Relaxed structures from a DFT study of the aqueous cleavage of the Si-C bond of SiF3-CH=CH2 (a cluster model of a low-k film, as made or after a plasma) by acid hydrolysis with H3O⁺; 3 further explicit waters

They can include metastable forms and fragments. Learned potentials proposed many of the starting structures.

The reactants' complex (2 C, 3 F, 12 H, 4 O and 1 Si atoms, charge +1, singlet), relaxed in B3LYP-D4 in a continuum of water:
22
pbc="F F F"
C 0.338 2.397 -0.778
C -0.451 1.309 -0.786
Si -0.541 0.2 -2.221
F -2.016 -0.167 -2.706
F 0.246 -1.189 -2.086
F 0.145 0.887 -3.495
O -1.779 -1.407 0
O 0.355 1.051 2.734
O 0.258 -1.252 1.586
O 2.309 -1.422 0.045
H 0.385 3.054 0.097
H 0.964 2.676 -1.631
H -1.056 1.076 0.095
H -2.601 -1.045 0.368
H -1.997 -2.315 -0.266
H -0.566 -1.321 0.991
H 0.04 1.769 2.16
H -0.202 1.1 3.529
H 0.268 -0.329 2.029
H 1.085 -1.329 0.984
H 2.846 -2.214 0.209
H 1.97 -1.527 -0.86

The products' complex (2 C, 3 F, 12 H, 4 O and 1 Si atoms, charge +1, singlet), relaxed in B3LYP-D4 in a continuum of water:
22
pbc="F F F"
C -1.096 -1.951 0.565
C -1.809 -0.905 0.989
Si 1.626 0.05 1.955
F 1.811 -1.524 1.986
F 2.952 0.639 2.604
F 0.448 0.435 2.944
O 1.426 0.578 0.47
O -0.853 0.433 -2.322
O 1.27 -0.782 -1.966
O -0.463 2.178 -0.408
H -0.506 -1.907 -0.356
H -1.07 -2.893 1.122
H -2.397 -0.945 1.912
H 0.716 1.235 0.193
H 0.061 -0.131 -2.218
H 1.954 -0.523 -2.605
H -1.604 -0.154 -2.114
H -0.818 1.147 -1.606
H 1.546 -0.404 -1.102
H -1.832 0.037 0.432
H -0.173 3.061 -0.695
H -1.19 2.326 0.22

An intermediate (2 C, 3 F, 12 H, 4 O and 1 Si atoms, charge +1, singlet), relaxed in B3LYP-D4 in a continuum of water:
22
pbc="F F F"
C 0.12 1.293 2.371
C -0.014 0.101 1.764
Si -1.58 -0.466 0.962
F -1.88 -0.214 -0.627
F -2.563 0.783 1.431
F -2.545 -1.605 1.599
O -0.537 -2.061 0.332
O 1.667 -1.411 -1.073
O 1.517 1.178 -0.992
O -0.596 1.764 -2.182
H -0.702 2.011 2.43
H 1.068 1.592 2.833
H 0.855 -0.566 1.746
H 0.276 -1.879 -0.218
H 2.477 -1.76 -0.662
H -1.047 -2.741 -0.142
H 1.615 0.163 -1.033
H 1.673 -1.749 -1.985
H 0.635 1.438 -1.524
H 1.359 1.404 -0.054
H -1.246 1.124 -1.836
H -0.552 1.605 -3.14

An intermediate (2 C, 3 F, 12 H, 4 O and 1 Si atoms, charge +1, singlet), relaxed in B3LYP-D4 in a continuum of water:
22
pbc="F F F"
C -4.022 0.627 -0.759
C -2.762 0.845 -0.349
Si -1.533 -0.477 0.093
F -1.414 -0.993 1.648
F -0.337 0.774 0.513
F -2.526 -1.793 -0.291
O 1.588 0.541 2.084
O 3.423 -0.371 0.541
O 1.889 -0.225 -1.598
O -0.346 -1.054 -0.981
H -4.426 -0.384 -0.875
H -4.701 1.453 -0.996
H -2.432 1.887 -0.257
H 0.784 0.654 1.463
H 2.373 0.193 1.521
H 1.828 1.416 2.444
H 4.234 0.166 0.492
H 3.714 -1.274 0.761
H 2.51 -0.283 -0.804
H 1.833 0.712 -1.86
H -0.585 -1.852 -1.478
H 0.907 -0.562 -1.311
